{"compound": "AgAuHF6", "space_group": "P1", "method": "r2SCAN", "electron density-of-states effective mass [m_0]": 12, "Nc at room temperature [per cm³]": 1.1e+21, "energy separation to the next conduction band of the same spin [eV]": 1.45, "hole mass [m_0]": 7.6, "hole DOS effective mass [m_0]": 6.3, "hole effective density of states (Nv) at room temperature [per cm³]": 4e+20}